First-principles data

Task: estimate the HSE06-D3//r2SCAN+rVV10 result for MeCHO adsorbed on α-cristobalite SiO2(101) with 4.9 single silanols per nm² (coverage 0.61 per nm², reacted: C2H5O2 (with OH from the surface, on Si)) (remark: the same calculation in r2SCAN+rVV10 missed its lab check; other products may be lower).
Answer: reaction energy for chemisorption from the gas, with reaction at the surface (negative = exothermic) -0.95 eV

Task: estimate the r2SCAN+rVV10 result for atomic N adsorbed on Si(110), with one H on each top Si atom (coverage 0.80 per nm², reacted: NH (with H from the surface, on Si)) (remark: not checked against measurements; other products may be lower).
Answer: reaction energy for chemisorption from the gas, with reaction at the surface (negative = exothermic) -4.41 eV

Q: What does ωB97M-V//r2SCAN+rVV10 give for adsorbed MoF6 on fluorinated monoclinic-phase HfO2(001) with a bridging F density of 7.6 nm⁻² (coverage 0.95 per nm², reacted: split into MoF5 (on Hf and O) and F (on Hf), 1 Mo-F bond opened) (remark: not checked against measurements; one of several forms of this termination; the surface is metastable, as it has a lower form; other products may be lower)?
A: The reaction energy for chemisorption from the gas, with reaction at the surface (negative = exothermic) is -1.96 eV.